We ran HSE06 on r2SCAN geometries on a Zn atom (bonded to 5 O; 2.81 Å from the defect) (the lower in coupling of 2 such) at interstitial H (charge +1; as a hydroxyl; nearest metals Zn at 2.4 Å, In at 2.8 Å, Zn at 2.8 Å, Zn at 2.8 Å and In at 2.9 Å) in a-In-Zn-O (cation ratio In:Zn = 1:5) (remark: such values missed their lab check; a learned potential made the glass; includes a lasting rearrangement of the glass) and found that its nuclear quadrupole coupling constant C_Q of ⁶⁷Zn is 7.5 MHz.
We ran LAK on r2SCAN geometries on a Zn atom (with a share of the trapped electrons; neighbours O at 1.93, 2.03 and 2.08 Å; nearest metal In at 2.59 Å; 4.19 Å from the defect) at interstitial H (charge -1; as a hydroxyl; nearest metals In at 2.6 Å, Zn at 2.6 Å, In at 2.7 Å, Zn at 2.7 Å and In at 2.8 Å) in a-InGaZnO (In:Ga:Zn = 5:1:6) (remark: such values missed their lab check; a learned potential made the glass; the structure isn't a minimum in HSE06; it may ionize in a larger cell; metals trap two of the electrons, and in HSE06 such forms are almost never as stable as charge +1) and found that its nuclear quadrupole coupling constant C_Q of ⁶⁷Zn is 13.4 MHz and its asymmetry η$_{Q}$ of the quadrupole coupling tensor is 0.79.
We ran LAK on r2SCAN geometries on a Zn atom (bonded to 5 O; 3.34 Å from the defect) at interstitial H (charge -1; as a hydroxyl; nearest metals Ga at 2.5 Å, Ga at 2.6 Å, Ga at 2.9 Å, Ga at 3.0 Å and Zn at 3.2 Å) in amorphous In-Ga-Zn oxide (In:Ga:Zn = 1:2:1) (remark: such values missed their lab check; a learned potential made the glass; metals trap two of the electrons, and in HSE06 such forms are almost never as stable as charge +1) and found that its nuclear quadrupole coupling constant C_Q of ⁶⁷Zn is 17.2 MHz.
When a Zn atom (bonded to 4 O at 1.89 to 2.04 Å) in a-In-Zn-O (cation ratio In:Zn = 1:3) (quenched structure 2, no defects) is calculated with r2SCAN meta-GGA (remark: such values missed their lab check; a learned potential made the glass), the nuclear quadrupole coupling constant C_Q of ⁶⁷Zn is -22.5 MHz and the asymmetry η$_{Q}$ of the quadrupole coupling tensor is 0.82.
We ran r2SCAN meta-GGA on a Zn atom (bonded to 4 O; 3.00 Å from the defect) at an O vacancy (charge +2; the missing O was bonded to 3 In and 1 Ga; nearest metals In at 1.7 Å, Ga at 2.5 Å, In at 2.5 Å, In at 2.6 Å and Zn at 3.0 Å) in amorphous InGaZnO4 of low density (5.53 g/cm³) (remark: such values missed their lab check; a learned potential made the glass; includes a lasting rearrangement of the glass) and found that its nuclear quadrupole coupling constant C_Q of ⁶⁷Zn is -19.0 MHz and its asymmetry η$_{Q}$ of the quadrupole coupling tensor is 0.82.
When a Zn atom (bonded to 4 O; 2.37 Å from the defect) at interstitial H (charge +1; as a hydroxyl; nearest metals Zn at 2.4 Å, In at 2.5 Å, In at 2.8 Å, In at 3.0 Å and In at 3.1 Å) in a-InGaZnO (In:Ga:Zn = 5:1:3) is calculated with HSE06 on r2SCAN geometries (remark: such values missed their lab check; a learned potential made the glass), the nuclear quadrupole coupling constant C_Q of ⁶⁷Zn is 4.0 MHz.
When a Zn atom (bonded to 4 O; 2.91 Å from the defect) at an O vacancy holding one H (charge -1; as H on metal; the missing O was bonded to 1 In and 2 Ga; nearest metals Ga at 1.5 Å, In at 1.6 Å, Ga at 2.3 Å, Ga at 3.3 Å and Zn at 3.6 Å) in a-InGaZnO (In:Ga:Zn = 1:4:1) is calculated with r2SCAN meta-GGA (remark: such values missed their lab check; a learned potential made the glass; metals trap two of the electrons, and in HSE06 such forms are almost never as stable as charge +1), the nuclear quadrupole coupling constant C_Q of ⁶⁷Zn is -21.9 MHz and the asymmetry η$_{Q}$ of the quadrupole coupling tensor is 0.76.
We ran r2SCAN with semicore states on a Zn atom (bonded to 4 O at 1.93 to 2.21 Å) in a-Ga-Zn-O (cation ratio Ga:Zn = 1:1) (quenched structure 1, no defects) (remark: such values missed their lab check; a learned potential made the glass; the sign means little, as η is near 1) and found that its nuclear quadrupole coupling constant C_Q of ⁶⁷Zn is 31.1 MHz.
When a Zn atom (bonded to 5 O; 3.75 Å from the defect) at interstitial H (charge -1; as H on metal; nearest metals In at 1.8 Å, Zn at 2.3 Å, In at 2.8 Å, Zn at 3.0 Å and Zn at 3.1 Å) in amorphous In-Ga-Zn oxide (In:Ga:Zn = 4:2:3) is calculated with LAK on r2SCAN geometries (remark: such values missed their lab check; a learned potential made the glass; usually not the lowest form at this charge), the nuclear quadrupole coupling constant C_Q of ⁶⁷Zn is -10.0 MHz.
When a Zn atom (bonded to 4 O; 3.96 Å from the defect) at an O vacancy (charge 0; the missing O was bonded to 1 Ga and 2 Zn; nearest metals Ga at 1.5 Å, Zn at 1.6 Å, Zn at 2.6 Å, Ga at 2.9 Å and Zn at 3.7 Å) in amorphous In-Ga-Zn oxide (In:Ga:Zn = 1:3:6) is calculated with r2SCAN meta-GGA (remark: such values missed their lab check; a learned potential made the glass; includes a lasting rearrangement of the glass), the nuclear quadrupole coupling constant C_Q of ⁶⁷Zn is -12.8 MHz and the asymmetry η$_{Q}$ of the quadrupole coupling tensor is 0.60.
We ran LAK on r2SCAN geometries on a Zn atom (bonded to 5 O and 1 H; to 6 O without the defect; 2.12 Å from the defect) at an O vacancy holding one H (charge +1; as H on metal; the missing O was bonded to 1 Ga and 3 Zn; nearest metals Ga at 1.7 Å, Zn at 2.1 Å, Zn at 2.1 Å, Zn at 2.3 Å and Ga at 3.0 Å) in amorphous In-Ga-Zn oxide (In:Ga:Zn = 1:3:2) (remark: such values missed their lab check; a learned potential made the glass) and found that its nuclear quadrupole coupling constant C_Q of ⁶⁷Zn is 14.5 MHz.
When a Zn atom (neighbours O at 1.85, 1.87 and 1.97 Å; nearest metal Zn at 2.98 Å; 2.33 Å from the defect) at an O vacancy (charge +2; the missing O was bonded to 2 In and 2 Zn; nearest metals Zn at 2.3 Å, In at 2.5 Å, In at 2.7 Å, Zn at 3.1 Å and Zn at 3.2 Å) in a-In-Zn-O (cation ratio In:Zn = 1:1) is calculated with r2SCAN meta-GGA (remark: such values missed their lab check; a learned potential made the glass), the nuclear quadrupole coupling constant C_Q of ⁶⁷Zn is 54.2 MHz and the asymmetry η$_{Q}$ of the quadrupole coupling tensor is 0.50.
When a Zn atom (bonded to 5 O; 3.97 Å from the defect) at interstitial H (charge -1; as a hydroxyl; nearest metals In at 2.5 Å, Zn at 2.7 Å, In at 2.7 Å, In at 2.8 Å and Zn at 3.1 Å) in amorphous In-Ga-Zn oxide (In:Ga:Zn = 3:1:1) is calculated with LAK on r2SCAN geometries (remark: such values missed their lab check; a learned potential made the glass; it may ionize in a larger cell; metals trap two of the electrons, and in HSE06 such forms are almost never as stable as charge +1), the nuclear quadrupole coupling constant C_Q of ⁶⁷Zn is -18.5 MHz.
We ran LAK on r2SCAN geometries on a Zn atom (bonded to 4 O; 3.98 Å from the defect) at an O vacancy holding two H (charge +2; as one H on metal and a hydroxyl; the missing O was bonded to 4 In; nearest metals In at 2.0 Å, In at 2.2 Å, In at 2.3 Å, In at 2.5 Å and Ga at 3.5 Å) in a-InGaZnO (In:Ga:Zn = 3:1:2) (remark: such values missed their lab check; a learned potential made the glass; includes a lasting rearrangement of the glass) and found that its nuclear quadrupole coupling constant C_Q of ⁶⁷Zn is -26.6 MHz.
We ran r2SCAN meta-GGA on a Zn atom (bonded to 4 O and 1 H; to 4 O without the defect; 1.81 Å from the defect) at interstitial H (charge -1; as H on metal; nearest metals Ga at 1.7 Å, Zn at 1.8 Å, Zn at 2.7 Å, Ga at 3.0 Å and Ga at 3.1 Å) in amorphous In-Ga-Zn oxide (In:Ga:Zn = 2:2:1) (remark: such values missed their lab check; a learned potential made the glass; usually not the lowest form at this charge) and found that its nuclear quadrupole coupling constant C_Q of ⁶⁷Zn is 10.7 MHz and its asymmetry η$_{Q}$ of the quadrupole coupling tensor is 0.33.
We ran LAK on r2SCAN geometries on a Zn atom (bonded to 4 O; 2.33 Å from the defect) at interstitial H (charge -1; as a hydroxyl; nearest metals In at 2.3 Å, Zn at 2.3 Å, In at 2.4 Å, In at 2.5 Å and In at 2.9 Å) in a-In-Zn-O (cation ratio In:Zn = 2:1) (remark: such values missed their lab check; a learned potential made the glass; it may ionize in a larger cell; metals trap two of the electrons, and in HSE06 such forms are almost never as stable as charge +1; includes a lasting rearrangement of the glass) and found that its nuclear quadrupole coupling constant C_Q of ⁶⁷Zn is 18.0 MHz.
When a Zn atom (bonded to 4 O; 2.85 Å from the defect) at interstitial H (charge +1; as a hydroxyl; nearest metals Ga at 2.3 Å, Zn at 2.4 Å, Ga at 2.7 Å, Zn at 2.9 Å and Ga at 3.6 Å) in a-InGaZnO (In:Ga:Zn = 1:1:2) is calculated with HSE06 on r2SCAN geometries (remark: such values missed their lab check; a learned potential made the glass), the nuclear quadrupole coupling constant C_Q of ⁶⁷Zn is 24.1 MHz.
We ran HSE06 on r2SCAN geometries on a Zn atom (bonded to 4 O at 1.94 to 2.00 Å) in amorphous In-Ga-Zn oxide (In:Ga:Zn = 2:1:3) (defect-free, quenched sample 1) (remark: such values missed their lab check; a learned potential made the glass) and found that its nuclear quadrupole coupling constant C_Q of ⁶⁷Zn is 21.2 MHz.
We ran HSE06 on r2SCAN geometries on a Zn atom (bonded to 4 O at 1.88 to 2.00 Å) in a-InGaZnO (In:Ga:Zn = 2:1:1) (quenched structure 4, no defects) (remark: such values missed their lab check; a learned potential made the glass) and found that its nuclear quadrupole coupling constant C_Q of ⁶⁷Zn is 16.6 MHz.
When a Zn atom (bonded to 4 O at 1.92 to 2.05 Å) in a-In-Zn-O (cation ratio In:Zn = 1:2) (quenched structure 1, no defects) is calculated with HSE06 on r2SCAN geometries (remark: such values missed their lab check; a learned potential made the glass), the nuclear quadrupole coupling constant C_Q of ⁶⁷Zn is 20.0 MHz.
When a Zn atom (bonded to 4 O at 1.92 to 1.99 Å) in a-Ga-Zn-O (cation ratio Ga:Zn = 1:5) (quenched structure 1, no defects) is calculated with r2SCAN meta-GGA (remark: such values missed their lab check; a learned potential made the glass), the nuclear quadrupole coupling constant C_Q of ⁶⁷Zn is 15.3 MHz and the asymmetry η$_{Q}$ of the quadrupole coupling tensor is 0.70.
We ran r2SCAN meta-GGA on a Zn atom (bonded to 4 O; 2.57 Å from the defect) at interstitial H (charge -1; as a hydroxyl; nearest metals In at 2.6 Å, Zn at 2.6 Å, In at 2.7 Å, In at 2.8 Å and Zn at 2.9 Å) in a-InGaZnO (In:Ga:Zn = 10:1:1) (remark: such values missed their lab check; a learned potential made the glass; it may ionize in a larger cell; metals trap two of the electrons, and in HSE06 such forms are almost never as stable as charge +1) and found that its nuclear quadrupole coupling constant C_Q of ⁶⁷Zn is -17.5 MHz and its asymmetry η$_{Q}$ of the quadrupole coupling tensor is 0.77.
We ran HSE06 on r2SCAN geometries on a Zn atom (bonded to 4 O; 3.64 Å from the defect) at interstitial H (charge -1; as H on metal; nearest metals Zn at 1.6 Å, In at 2.0 Å, Zn at 2.8 Å, Zn at 3.5 Å and Zn at 3.6 Å) in a-InGaZnO (In:Ga:Zn = 2:1:2) (remark: such values missed their lab check; a learned potential made the glass; usually not the lowest form at this charge) and found that its nuclear quadrupole coupling constant C_Q of ⁶⁷Zn is 32.8 MHz.